{"formula": "monoclinic Sn₂Tl₂S₃", "sg": "C2/c", "case": "Sn-site Ge (Ge_Sn), 1 in every 8 substituted", "xc": "RS-DDH", "calculated largest Eg near the Fermi energy [eV]": 1.287, "calculated energy gap between occupied and unoccupied states [eV]": 1.287}